CaLa4N4 (I4/m), (100) surface, 8.2 Å film; DFT (r2SCAN); specific surface energy: 0.68 J m⁻²
SrCuFe2F8 (Cmmm); DFT-PBEsol; net magnetization: 0.75 Bohr magnetons per atom